## AgAlTe2 (I-42d), Hg substituting for Al, 1 in 8
DFT (PBEsol) results
ΔE_sub: 1.25 eV